LaCoGe in P4/nmm, tetragonal (spins ferromagnetic) was studied in r²SCAN (remark: doubtful: it relaxed to a cell whose proportions differ from the given one's by over 8%), where its density of states within about 0.4 eV of the Fermi level equals 0.642 states/eV per atom, its spin polarisation near the Fermi level equals -17.22 % and its largest spin moment on one atom equals 1.459 μB.